| compound | space group | case | method | remark | result | experimental value |
|---|---|---|---|---|---|---|
| ordered Ga0.75Al0.25Sb0.5As0.5 | P3m1 | - | PET-OMat-S (machine-learned potential) | - | polycrystalline shear modulus in the Voigt-Reuss-Hill approximation 30.36 GPa; VRH Young's modulus 75.69 GPa; second-order elastic constant C11 92.52 GPa; second-order elastic constant C12 33.10 GPa; second-order elastic constant C13 21.00 GPa; second-order elastic constant C33 113.1 GPa | - |
| 2H-WTe2 | P63/mmc | - | rev-vdW-DF2 | - | calculated VBM–CBM gap 0.78 eV | WTe2 (1T', 6-layer polytype): band gap = 0.06 eV (quantum spin Hall monolayer on bilayer graphene/6H-SiC, ARPES) |
| ordered Ge0.25Si0.75O2 | Immm | +1.5% biaxial strain in the (001) plane | RPBE+D3 | - | average volume per atom 8.7 Å^3/atom | - |
| NbFeS2Se2 | P-6m2 | - | LDA (VWN) | - | magnetic moment per atom 0.26 μB/atom | - |
| fluorite TiO2 | Fm-3m | - | DFT-r2SCAN | - | ΔE relative to Pnma 216.7 meV/atom | - |
| Li3YBr6 | Fm-3m | - | MS2 | doubtful: it includes the strain energy of another functional's geometry | formation energy from the elements -1.58 eV per atom | - |
| Cd5ZnSe5Te | Cm | - | HSE06@PBE | - | calculated Eg (direct) 1.245 eV | - |
| gallium aluminum oxide GaAlO3 | R32 | +3.6% uniaxial strain along [0001] | PET-OMAD-S+D3(BJ) (machine-learned potential) | - | strain energy per atom 11.45 meV/atom; applied uniaxial stress (σ > 0 for tension) 11.55 GPa | - |